{"compound": "SiH₃OCH(CH₂N(CH₃)₂)(CH₃)/δ-Ni₂Si(100) (Ni-terminated, cell axes b < a < c)", "method": "rev-vdW-DF2", "remark": "some starts fell apart, so it may be short-lived", "d_O–Si of the adsorbed species [Å]": 1.67, "d_max(Si-H) within the adsorbate [Å]": 1.81}